Simulation summary

| formula | system | theory | remark | result |
|---|---|---|---|---|
| hydroxyl-terminated hexagonal La2O3(0001) with a surface OH density of 10.0 nm⁻² | Br atom (bonded to 2 La of the surface; accepting 2 H bonds from O) of reacted HBr (split into Br (on La) and H (on O)), coverage = 0.83/nm2 | PBEsol ΔSCF on r2SCAN+rVV10 geometries | not checked against measurements; one of several forms of this termination; the surface is metastable, as it has a lower form; other products may be lower; a little less sure, as it converged slowly | Br 3d5/2 BE shift (reference: Br attached to H in HBr vapor) -5.13 eV |
| Ru(0001) slab with an ordered (2×2) overlayer of O adatoms in threefold hcp positions (¼ monolayer) | Br atom (bonded to Si) of intact adsorbed SiBr4, coverage = 0.99/nm2 | RPBE ΔSCF on r2SCAN+rVV10 geometries | not checked against measurements; at best metastable, as a reacted form is lower | ΔBE(Br 3d5/2) vs. Br bonded to Si in SiBr4(g) (adsorbate-free surface work function Φ added) -2.05 eV |
| bare TiN(100) | Br atom (bonded to Si, and to Ti of the surface; one of 4 alike) of intact adsorbed SiBr4, coverage 0.86 per nm² | PBEsol ΔSCF on r2SCAN+rVV10 geometries | not checked against measurements; partly dissociated, with a bond stretched by over 18%; at best metastable, as a reacted form is lower | ΔBE(Br 3d5/2) vs. Br bonded to Si in SiBr4(g) (adsorbate-free surface work function Φ added) -4.90 eV |
| clean m-HfO2(-111) | Br atom (bonded to O of the surface) of reacted Br2 (split into Br (on Hf) and Br (on O)), coverage = 0.76/nm2 | HSE06 ΔSCF on r2SCAN+rVV10 geometries | not checked against measurements; other products may be lower; less sure, as electrons probably drifted into a level that the hole pulls down | Br 3d5/2 core-level shift (CLS) from Br bonded to Br in the free Br2 molecule -1.28 eV |
| hydroxylated monoclinic ZrO2(-111), with 4.5 bridging OH per nm² | Br atom (in Br3Zr; bonded to Zr, and to Zr of the surface; accepting an H bond from O) of the adsorbed product of the step O-H* + ZrBr4 → O-ZrBr3* + HBr, coverage 0.75 per nm² | PBEsol ΔSCF on r2SCAN+rVV10 geometries | not checked against measurements; the product may have lower forms | Br 3d5/2 BE shift (reference: Br attached to Zr in ZrBr4 vapor) -2.45 eV |
| clean W(110) | Br atom (bonded to 3 W of the surface; one of 2 alike) of reacted Br2 (split into 2 × Br (on W)), coverage = 0.88/nm2 | RPBE ΔSCF on r2SCAN+rVV10 geometries | not checked against measurements; other products may be lower | Br 3d5/2 XPS BE shift (ref. Br bonded to Br in Br2 gas, adsorbate-free surface WF added) -2.80 eV |
| clean Co(0001) | Br atom (bonded to Hf, and to 3 Co of the surface; one of 2 alike) of intact adsorbed HfBr4, coverage = 1.19/nm2 | PBEsol ΔSCF on r2SCAN+rVV10 geometries | not checked against measurements | ΔBE(Br 3d5/2) vs. Br bonded to Hf in HfBr4(g) (adsorbate-free surface work function Φ added) -1.67 eV |
| clean Cu(111) | Br atom (in BrGa; bonded to Ga) of reacted GaBr3 (split into BrGa (on Cu) and 2 × Br (on Cu)), coverage = 1.14/nm2 | r2SCAN ΔSCF on r2SCAN+rVV10 geometries | not checked against measurements; other products may be lower; a charge-transfer final state, so the main line may lie higher | ΔBE(Br 3d5/2) vs. Br bonded to Ga in GaBr3(g) (adsorbate-free surface work function Φ added) -2.62 eV; electronic relaxation part of the work-function-corrected bromine 3d5/2 XPS shift vs. Br attached to Ga in GaBr3 vapour (Φ of the adsorbate-free surface added) -2.18 eV |